Computed values

We ran r2SCAN (VASP) on interstitial hydrogen at a double Shockley-type stacking fault on (0001), (6,2) in Zhdanov notation, in C1 Si1 (space group P6₃mc) (polytype 4H, Zhdanov numbers along the outward normal of the Si face, net charge +1) (remark: not checked against measurements; a relaxation didn't converge; the roomier sites of the hexagonal layers at the fault's edges weren't tried; uncertain by about 0.01 eV from the potential step across the fault) and found that its fault segregation energy, minimum-energy site near the middle of the polar fault, negative for attraction, relative to the guest's lower-energy side is 0.003 eV.
When an H atom (neighbours In at 1.92 Å (which has 4 O), In at 2.03 Å (5 O); nearest O at 2.73 and 2.90 Å) at an O vacancy holding one H (charge +1; as H on metal; the missing O was bonded to 3 In and 1 Zn; nearest metals In at 2.2 Å, In at 2.3 Å, Zn at 2.5 Å, In at 2.6 Å and Ga at 3.3 Å) in a-In–Ga–Zn–O with cation ratio In:Ga:Zn = 4:1:1 is calculated with DFT-r2SCAN (remark: such values missed their lab check, which had only other elements; a learned potential made the glass), the nuclear quadrupole coupling constant C_Q of ²H is 0.029 MHz and the ηQ is 0.84.
When an ordered monolayer of the alcohol C10H5F17O (R-OH → RO* + H*, R = 1H,1H,2H,2H-perfluorodecyl, H* on a surface anion) on pristine (110) surface of rutile GeO₂ (1-molecule cell, 2.8 molecules/nm²) is calculated with rev-vdW-DF2 (remark: this kind of calculation missed its lab check; sensitive to the slab's thickness), the film thickness from the topmost atom of the uncoated substrate to the topmost atom of the monolayer, ignoring hydrogen is 10.6 Å.
We ran LAK ΔSCF on r2SCAN geometries on an O atom (of a hydroxyl; neighbours Zn at 1.91 Å (which has 4 O), In at 2.16 Å (5 O), In at 2.17 Å (6 O); H at 1.073 Å; 1.07 Å from the defect) at interstitial H (charge +1; as a hydroxyl; nearest metals Zn at 2.4 Å, Zn at 2.5 Å, In at 2.6 Å, In at 2.7 Å and In at 2.7 Å) in a-InZnO (In:Zn = 1:3) (remark: a learned potential made the glass; without the cell's charged background, about 0.2 eV higher per unit of positive charge) and found that its ΔBE(O 1s) relative to the O mean in the defect-free film is 1.07 eV.
We ran DD-PBE0 on HSE06 geometries on Ge on Al's site next to Hf on Al's site in wurtzite AlN (space group P63mc) (charge -1, spin 1/2, about Cs symmetry, nucleus: Al with 4 N at 1.86 to 1.90 Å, 3.33 Å from the atom with the most spin, mean of 2 alike) (remark: the sign means little, as η is near 1) and found that its e²qQ/h of ²⁷Al is 1.92 MHz.
When oxygen trapped by the tantalum vacancy in N2 Ta1 Ti1 (space group I4₁/amd) (O next to 1 Ti and 2 Ta and 3 N, one Ti atom moved from its own site to a site of Ta, including the vacancy's formation, O taken from O2 gas, removed Ta referred to the pure element) is calculated with r2SCAN+rVV10 on rescaled r2SCAN geometries (remark: not checked against measurements; the real crystal is probably full of vacancies, unlike this ideal one), the solution energy E_sol excluding zero-point energy is -0.76 eV and the impurity solution energy after r2SCAN zero-point correction is -0.69 eV.
We ran RPBE//rev-vdW-DF2 on SiH₂CH₃ on Si-terminated tetragonal WSi₂(112) with 8.0 preadsorbed Cl atoms per nm² (cell cross-section 1.24 nm^2) (remark: the same calculation in rev-vdW-DF2 missed its lab check on clean surfaces; the surface itself rearranges; the layer rearranges into a higher form than its reference, and a lower one may exist; the layer has a lower arrangement that the search missed; may include a further rebuilding of the surface) and found that its ΔEf (vs. CH₄(g), SiH₄(g), H₂(g)) is 1.15 eV.
We ran r2SCAN with a full core hole on an O atom (neighbours Zn at 2.01 Å (which has 4 O), Zn at 2.03 Å (4 O), In at 2.21 Å (6 O), In at 2.23 Å (5 O)) in a-InZnO (In:Zn = 1:2) (melt-quench model no. 2, without defects, 1 eV smearing, energy calibration from the experimental ZnO peak position) (remark: not checked against measurements; a learned potential made the glass) and found that its absolute height of the 1st of 3 peaks in the oxygen K-edge absorption spectrum is 1.03 Mb, its maximum cross-section σ_max of O K-edge absorption peak 2 of 3 is 0.67 Mb and its oxygen K-edge X-ray absorption cross section at peak 3 of 3 is 0.47 Mb.
We ran PBE0-D3(BJ)/SMD//B3LYP-D4 on the aqueous cleavage of the Si-O bond of Si(CH3)2-O in the ring Si(CH3)2O(SiH2O) (a cluster model of a low-k organosilicate) by F⁻ (explicit solvation by 3 further H2O, 1 mol dm⁻³ etchant, by an associative mechanism) (remark: this method missed its lab check) and found that its G_rel of the 1st TS (forming Si–F bond, 25 °C, zero at separated reactants) is 40.3 kJ/mol, its free energy ΔG of the reaction intermediate referenced to infinitely separated reactants (adduct, 25 °C) is 11.8 kJ/mol, its free energy of the second transition state (Si–O bond breaking) relative to the isolated reactants at 25 °C is 16.2 kJ/mol and its relative free energy of the product complex (PC) at 25 °C, with the sum of the isolated reactants set to zero is -57.6 kJ/mol.
When α-Ga₂O₃ (R-3c) containing 1.3×10²¹ cm⁻³ substitutional Si on Ga sites (3.12% site fraction) (periodic dopants in charge state q = 0, undoped lattice parameters from r2SCAN, w/o SOC) is calculated with LAK on r2SCAN geometries (remark: the same calculation in HSE06 missed its lab check), the rigid-band conductivity effective mass of the pure host at the same free-electron density is 0.438 m₀ and the unscreened plasma frequency ħω_p (rigid-band model of the undoped host, same electron density) is 2.02 eV.
We ran transition-state theory on RPBE with PBEsol's prefactor on an isolated Fe adatom at the A-type step (square microfacet) of Hf(0001) (remark: the same calculation in r2SCAN+rVV10 missed its lab check on barriers; the program warned about an electronic state; functionals disagree on its spin; the slab's magnetism may be an artefact; the prefactor is assumed, and may be tenfold off) and found that its exchange rate per path for step descent at 25 °C is 210000 s⁻¹, its exchange rate per path for step descent at 100 °C is 6.9e+06 s⁻¹, its exchange rate per path for step descent at 250 °C is 3.7e+08 s⁻¹ and its exchange rate per path for step descent at 400 °C is 3.4e+09 s⁻¹.
When a surface Mo atom (bonded to 10 Mo, and to 3 C and Co of the adsorbate; 0.5 Å above the adsorbate-free surface's top heavy atom) beside intact adsorbed dicobalt hexacarbonyl tert-butylacetylene on clean (110) surface of molybdenum (coverage = 0.65/nm2) is calculated with r2SCAN on r2SCAN+rVV10 geometries (remark: partly dissociated, with a bond stretched by over 18%), the Bader charge on Mo in the ground state is 0.83 e and the Bader charge of Mo with the core hole (hole charge included) is 0.35 e.
When vacancy-mediated migration of iridium in C1 Mo1 (space group P6̄m2) (C-site substitutional–vacancy pair, vacancy also on the C site) is calculated with DFT-r2SCAN, the net Bader charge of the Ir atom in the transition state is -0.52 e, the μ(Ir) at the transition state is 0 Bohr magnetons, the V_rel (saddle point) is 16.3 Å^3, the closest Ir-C contact in the saddle-point configuration is 2.10 Å and the closest Ir-Mo contact in the saddle-point configuration is 2.28 Å.
When the WH₂Br₃ + SiH₄ → WH₃Br₂ + SiH₃Br TS (ligand exchange, gas phase) (on the doublet potential energy surface) is calculated with ωB97X-D3(BJ), the magnitude of the imaginary wavenumber is 235 1/cm, the W–Si distance for the extra bond between the two reactants is 3.12 Å, the W-Si Mayer bond order (extra bond between the reactants) is 0.24, the sum of Hirshfeld atomic charges Σq over the fragment from reactant 1 is -0.02 e and the integrated spin density on the atoms of reactant 1 is 1.00.
When one Zn atom on free-standing monolayer 1T-PtS2 with one S vacancy in the upper face is calculated with RPBE on r2SCAN+rVV10 geometries (remark: not checked against measurements; assumes that the spin changes freely), the permeation barrier through the sheet from the upper side, relative to the adsorption site where the atom lands is 1.82 eV and the penetration barrier from below, relative to the landing site is 1.73 eV.
We ran DD-RSH-CAM on a manganese interstitial (Mnᵢ) in zinc-blende ZnSe (space group F4̄3m) (remark: a lower state may be missing; less sure for a partly filled d or f shell; this method missed its lab check) and found that its double donor level (2+/+) above Ev is 2.85 eV and its double donor level (2+/+) below Ec is 0.23 eV.